Formula; Space group; System; Method; Remark; Result
(10-10)-oriented hexagonal V5Cr surface; P6_3/mmc, hexagonal; 4.3 Å thick film; DFT-LDA; -; average DOS within approximately ±0.2 eV of the Fermi level 1.735 states/eV per atom
(101)-oriented tetragonal V8Ru surface; I4/mmm, tetragonal; 5.6 Å thick film; r2SCAN+SOC; -; average DOS within approximately ±0.2 eV of the Fermi level 1.314 states/eV per atom
(110)-oriented tetragonal CrIr surface; P4/mmm, tetragonal; 13.1 Å thick film; DFT (PBEsol); doubtful: the cells may be in different spin or electronic states, so their differences needn't come from the stated change; average DOS within approximately ±0.2 eV of the Fermi level 1.259 states/eV per atom
Ta2Ni3; P4/nmm; (110) surface, 4.4 Å film; DFT (r2SCAN); -; average DOS within approximately ±0.2 eV of the Fermi level 0.655 states/eV per atom
tetragonal LaIrGe2Si; I4mm, tetragonal; -; DFT (r2SCAN); -; average DOS within approximately ±0.2 eV of the Fermi level 0.306 states/eV per atom
La2PdGe2; C2/m; (010) surface, 8.8 Å film; vdW-DF3-opt1; -; average DOS within approximately ±0.2 eV of the Fermi level 0.665 states/eV per atom
Mg2Y3In; P4/mmm; (110) surface, 5.3 Å film; DFT (PBEsol); -; average DOS within approximately ±0.2 eV of the Fermi level 1.387 states/eV per atom
tetragonal BaScAu; P4/nmm, tetragonal; -; rev-vdW-DF2; -; average DOS within approximately ±0.2 eV of the Fermi level 1.520 states/eV per atom
AuAl; Pnma; (010) surface, 3.5 Å film; hybrid DFT (HSE06); doubtful; average DOS within approximately ±0.2 eV of the Fermi level 0.357 states/eV per atom
BaAuGe; -; (11-20) film, about 9 Å thick (on the ordered crystal's own axes), with Sr for the outermost Ba; hybrid DFT (HSE06); -; average DOS within approximately ±0.2 eV of the Fermi level 0.768 states/eV per atom
(110)-oriented FeB-type zirconium monosilicide surface; -; 5.0 Å thick film; DFT-LDA; -; average DOS within approximately ±0.2 eV of the Fermi level 0.564 states/eV per atom
(110)-oriented tetragonal RuPt surface; P4/nmm, tetragonal; 7.6 Å thick film; DFT (PBEsol); -; average DOS within approximately ±0.2 eV of the Fermi level 1.157 states/eV per atom
Nb5Mo4; P-3m1; (0001) surface, 8.3 Å film; HSE12; -; average DOS within approximately ±0.2 eV of the Fermi level 0.597 states/eV per atom
(100)-oriented tetragonal CaAg2Zn2 surface; I4/mmm, tetragonal; 8.3 Å thick film; DFT (r2SCAN); doubtful; average DOS within approximately ±0.2 eV of the Fermi level 0.451 states/eV per atom
rhombohedral AuAg4; R-3m, rhombohedral; -; HSE12s; -; average DOS within approximately ±0.2 eV of the Fermi level 0.226 states/eV per atom
Mg5Pd6Sn; P2/m; (001) surface, 19.9 Å film; vdW-DF3-opt1; -; average DOS within approximately ±0.2 eV of the Fermi level 0.416 states/eV per atom
Y3Pt2Si3; Cmcm; (010) surface, 10.3 Å film; DFT (PBEsol); -; average DOS within approximately ±0.2 eV of the Fermi level 0.460 states/eV per atom
LaZrPd2Sb2; -; (11-20)-oriented slab, approximately 9 Å thick, indexed in the ordered unit cell, with Ce on the outermost La sites; DFT (r2SCAN); -; "average DOS within approximately ±0.2 eV of the Fermi level 0.398 states/eV per atom; spin polarisation near the Fermi level 64.08 %; highest spin moment of any atom 1.233 μB"
tetragonal TaRuRhGe; I-4m2, tetragonal; -; r2SCAN+D3(BJ); -; "average DOS within approximately ±0.2 eV of the Fermi level 0.247 states/eV per atom; mean Fermi speed 3.647 10⁵ m/s"
HfPd2Au6; C2/m; -; TM; -; average DOS within approximately ±0.2 eV of the Fermi level 0.346 states/eV per atom
Zr2ZnN; R-3m; (11-20) surface, 4.9 Å film; DFT (PBEsol); -; average DOS within approximately ±0.2 eV of the Fermi level 0.644 states/eV per atom
monoclinic HfTaSe2Te2; P2/m, monoclinic; -; HSEsol; -; average DOS within approximately ±0.2 eV of the Fermi level 0.361 states/eV per atom
MoPt2Si2Ge; -; (010)-oriented slab, approximately 9 Å thick, indexed in the ordered unit cell, with Sn on the outermost Si sites; DFT (r2SCAN); -; average DOS within approximately ±0.2 eV of the Fermi level 0.767 states/eV per atom
(100)-oriented tetragonal Cu5GaAl2 surface; I4/mmm, tetragonal; 10.5 Å thick film; N12; -; average DOS within approximately ±0.2 eV of the Fermi level 0.280 states/eV per atom